- polar orthorhombic Hf<sub>0.5</sub>Zr<sub>0.5</sub>O<sub>2</sub> (space group 29) with cation-site Mg at 6.25% and compensating O vacancies on 3.12% of the O sublattice, (111) film at -2% biaxial strain, one quasi-random Hf15Zr15Mg2O62 cell, single domain, axis 1 the long one and 3 along the polarization as counted from fluorite: r²SCAN+rVV10 (remark: not checked against measurements) 33 component of the piezoelectric stress tensor e -1.24 C/m², 31 component of the piezoelectric stress tensor e -0.35 C/m², 32 component of the piezoelectric stress tensor e -1.29 C/m², 15 component of the piezoelectric stress tensor e 0.02 C/m², 24 component of the piezoelectric stress tensor e 0.75 C/m²
- polar orthorhombic (Pca21) HfO2 with Mg on 6.25% of the cation sites and Nb on 12.5% of the cation sites, stress-free, one quasi-random Hf26Nb4Mg2O64 cell, single domain, axis 1 the long one and 3 along the polarization as counted from fluorite: r²SCAN (remark: not checked against measurements) 33 component of the piezoelectric stress tensor e -1.43 C/m², 31 component of the piezoelectric stress tensor e -2.67 C/m², 32 component of the piezoelectric stress tensor e -1.74 C/m², 15 component of the piezoelectric stress tensor e -0.39 C/m², 24 component of the piezoelectric stress tensor e 0.64 C/m²
- Pca2₁ HfO<sub>2</sub> with Y on 3.12% and V on 3.12% of the cation sites, stress-free, one quasi-random Hf30YVO64 cell, single domain, axis 1 the long one and 3 along the polarization as counted from fluorite: r²SCAN+rVV10 (remark: not checked against measurements) 33 component of the piezoelectric stress tensor e -1.64 C/m², 31 component of the piezoelectric stress tensor e -2.41 C/m², 32 component of the piezoelectric stress tensor e -1.80 C/m², 15 component of the piezoelectric stress tensor e -0.39 C/m², 24 component of the piezoelectric stress tensor e 0.61 C/m²
- polar orthorhombic Hf<sub>0.5</sub>Zr<sub>0.5</sub>O<sub>2</sub> (space group 29) with cation-site Ho at 18.8% and compensating O vacancies on 4.69% of the O sublattice, stress-free, one quasi-random Hf13Zr13Ho6O61 cell, single domain, axis 1 the long one and 3 along the polarization as counted from fluorite: HSE06 (remark: not checked against measurements; the polar phase is strongly distorted; a more distorted form of the stress-free polar phase is lower; functionals disagree widely) 33 component of the piezoelectric stress tensor e -0.21 C/m²
- Pca2₁ ZrO<sub>2</sub> with Sr on 6.25% and Ta on 12.5% of the cation sites, stress-free, one quasi-random Zr26Ta4Sr2O64 cell, single domain, axis 1 the long one and 3 along the polarization as counted from fluorite: r²SCAN+rVV10 (remark: not checked against measurements) 33 component of the piezoelectric stress tensor e -1.40 C/m², 31 component of the piezoelectric stress tensor e -2.14 C/m², 32 component of the piezoelectric stress tensor e -2.16 C/m², 15 component of the piezoelectric stress tensor e -0.17 C/m², 24 component of the piezoelectric stress tensor e 0.96 C/m²
- wurtzite ZnS doped with 25% Mg on the cation sites, stress-free, one quasi-random Zn36Mg12S48 cell, single domain: LDA (remark: not checked against measurements) 33 component of the piezoelectric stress tensor e 0.34 C/m², 31 component of the piezoelectric stress tensor e -0.21 C/m², 15 component of the piezoelectric stress tensor e -0.15 C/m², clamped-film piezoelectric coefficient e<sub>31</sub>,f -0.33 C/m²
- Pca2₁ ZrO<sub>2</sub> with Zn on 6.25% and W on 6.25% of the cation sites, stress-free, one quasi-random Zr28Zn2W2O64 cell, single domain, axis 1 the long one and 3 along the polarization as counted from fluorite: LDA (remark: not checked against measurements) 33 component of the piezoelectric stress tensor e -1.81 C/m², 31 component of the piezoelectric stress tensor e -1.67 C/m², 32 component of the piezoelectric stress tensor e -1.78 C/m², 15 component of the piezoelectric stress tensor e -0.20 C/m², 24 component of the piezoelectric stress tensor e 0.79 C/m²
- cation-deficient wurtzite ZnO with 4.17% of cation sites vacant to compensate In on 8.33% of cation sites, stress-free, one quasi-random Zn42In4O48 cell, single domain: HSE06 (remark: not checked against measurements) 33 component of the piezoelectric stress tensor e 1.96 C/m², 31 component of the piezoelectric stress tensor e -0.46 C/m², 15 component of the piezoelectric stress tensor e -0.38 C/m², clamped-film piezoelectric coefficient e<sub>31</sub>,f -1.63 C/m²
- wurtzite Zn<sub>0.67</sub>Mg<sub>0.33</sub>O doped with 16.7% Ca on the cation sites, stress-free, one quasi-random Zn24Mg16Ca8O48 cell, single domain: HSE06 (remark: not checked against measurements) 33 component of the piezoelectric stress tensor e 1.63 C/m², 31 component of the piezoelectric stress tensor e -0.58 C/m², 15 component of the piezoelectric stress tensor e -0.39 C/m², clamped-film piezoelectric coefficient e<sub>31</sub>,f -1.68 C/m²